Computed values

Task: estimate the PBEsol (partly with r²SCAN force constants) + T-matrix and Boltzmann transport result for Na on In's site in zinc-blende InP (space group F-43m) (charge -2, no free-carrier scattering, 1e20 defects/cm³) (remark: the same calculation in r2SCAN missed its lab check on dopants that give free carriers; the defect's scattering is probably a little low).
Answer: phonon thermal conductivity at 200 K 20.8 W/mK, phonon thermal conductivity at 400 K 12.2 W/mK and phonon thermal conductivity at 600 K 8.64 W/mK

Task: estimate the r²SCAN+rVV10 result for the etch step (*O)3SiCl + H2O(g) → (*O)3Si(OH) + HCl(g) (H2O replacing Cl) on Cl-covered α-cristobalite SiO2(101), 4.9 Cl per nm² (1.63 nm² cell).
Answer: ΔE_ZPE for the barrier measured from the adsorbed state -0.04 eV, ΔZPE‡ (separated reactants → TS) 0.02 eV, zero-point vibrational energy correction to the adsorption energy before reaction 0.06 eV and change in zero-point energy from the separated reactants to the separated products -0.05 eV

Q: What does r²SCAN+rVV10//rev-vdW-DF2 give for the dissociation of adsorbed SiI3OH into adsorbed SiI3 and OH on the Si-terminated Mo3Si(110) surface (remark: the same calculation in rev-vdW-DF2 missed its lab check; DFT didn't follow the whole path)?
A: The energy barrier for the surface reaction from the adsorbed initial state is 1.44 eV and the apparent activation energy relative to the gas-phase reactant is -0.84 eV.

Task: estimate the r²SCAN+rVV10 result for the reaction O-H* + TiCl4 → O-TiCl3* + HCl on TiN(111) + 1 ML O (next-layer N sites) + 1/3 ML H (on O) (0.93 nm² cell) (remark: this method missed its lab check on barriers; a structure isn't fully relaxed).
Answer: E_TS − E_IS, with the adsorbed state as initial state (IS) 0.56 eV and apparent activation energy relative to the separated reactants -0.36 eV

Task: estimate the ωB97M-V//ωB97X-D3(BJ) result for the gas-phase protolysis MoH2Cp2 + HCOOH → MoH2(HCOO)Cp + CpH (remark: this method missed its lab check on transition metals' reaction enthalpies; a ground state's spin is unsure).
Answer: enthalpy change of the reaction at 298 K 143.2 kJ mol⁻¹, Gibbs free energy of reaction at 100 °C and 1 bar 125.1 kJ mol⁻¹, Gibbs free energy of reaction at 200 °C and 1 bar 120.4 kJ mol⁻¹, Gibbs free energy of reaction at 300 °C and 1 bar 115.7 kJ mol⁻¹ and Gibbs free energy of reaction at 400 °C and 1 bar 111.1 kJ mol⁻¹

Q: What does PBEsol ΔSCF on r²SCAN+rVV10 geometries give for a surface Mo atom (bonded to 2 O and 10 Mo, and to Cl of the adsorbate; 1.1 Å below the adsorbate-free surface's top heavy atom) beside reacted Si(nPr)Cl3 (split into C3H7Cl2Si (on O) and Cl (on Mo)) on Mo(110)-(2×1) with 0.5 ML of O in threefold hollow sites (coverage 0.89 per nm²) (remark: its lab check passed, but had no case like this; other products may be lower)?
A: The Mo 3d5/2 BE (vs. E_F, one-point calibration to experiment) is 228.27 eV and the XPS chemical shift of Mo 3d5/2 from the substrate component is 0.37 eV.

Q: What does PBE0-D3(BJ)//ωB97X-D3(BJ) give for the gas-phase dissociative electron attachment e⁻ + BEtCl → BCl + C2H5⁻ (remark: not checked against measurements)?
A: The E_th (thermochemical, 0 K) is 3.25 eV.

Q: What does r²SCAN+rVV10 give for the reaction MoO2Cl2 → MoO2Cl* + Cl* at a full inhibitor layer of butylphosphonic acid (bound by BuPO3H2 → PC4H10O3* + ½ H2; 5.7 per nm²) on pristine Ru(0001) (1.57 nm² cell) (remark: an inhibitor lifts off the surface, over an unknown barrier; includes a rearrangement of the surface; the inhibitors move aside, over an unknown barrier; the reference layer relaxed to a lower form)?
A: The length of the reacting Mo–Cl bond in the transition-state structure is 3.03 angstrom, the length of the reacting Mo–Ru bond in the transition-state structure is 3.19 angstrom and the length of the reacting Cl–Ru bond in the transition-state structure is 2.37 angstrom.